First-principles data

At the HSE06 ΔSCF on r2SCAN geometries level, a hydrogen interstitial defect adjacent to a substitutional copper impurity at the gallium site in GaAs (charge -1, atom: As with 1 Cu at 2.32 Å and 3 Ga at 2.42 Å, 2.3 Å from the defect) (remark: such values missed their lab check; one k-point can split like atoms by about 0.3 eV) shows an As 3d XPS chemical shift relative to the defect-free host of -0.70 eV.

At the HSE06 ΔSCF on r2SCAN geometries level, a hydrogen interstitial defect adjacent to arsenic on the boron site in cubic BAs (charge +1, atom: As with 3 B at 2.04 to 2.06 Å and 1 As at 2.35 Å, bonded to the defect's own As) (remark: such values missed their lab check; one k-point can split like atoms by about 0.3 eV) shows an As 3d XPS chemical shift relative to the defect-free host of 0.82 eV.

At the PBEsol ΔSCF on r2SCAN geometries level, a substitutional arsenic impurity at the gallium site in GaP (charge +2, atom: As with 4 P at 2.35 Å, part of the defect) (remark: such values missed their lab check; metastable, as the same atoms form a lower defect; one k-point can split like atoms by about 0.3 eV; less sure, as charge may have moved towards the hole) shows a ΔE_B(As 3d) relative to As_Ga (q = 0) of 1.83 eV.

According to PBEsol ΔSCF on r2SCAN geometries, As on Te's site next to P on Te's site in zinc-blende CdTe [F-43m] (charge +2, atom: As with 1 P at 2.34 Å, 2 Cd at 2.65 to 2.85 Å and 1 Te at 2.71 Å, part of the defect) (remark: such values missed their lab check; less sure, as charge may have moved towards the hole) has a ΔE_B(As 3d) relative to As_Te (q = -1) of 1.99 eV.

At the r2SCAN ΔSCF on HSE06 geometries level, an As atom (bonded to 1 Ga at 2.52 Å and 2 In at 2.59 to 2.63 Å; 2.7 Å from the defect's centre; 1.9 Å into the In0.5Ga0.5As from the interface) at a Ga dangling bond (backed by two As and one O) with Si in place of the Ga (charge 0; 0.2 Å into the In0.5Ga0.5As from the interface) in a stack of Al2O3 on cation-terminated In0.5Ga0.5As(001) (remark: atoms' shifts narrowly missed their lab check; one small model of the interface; the alloy is an ordered stand-in) shows an As 3d core-level shift (CLS) referenced to the same atom in the defect-free cell of -0.10 eV.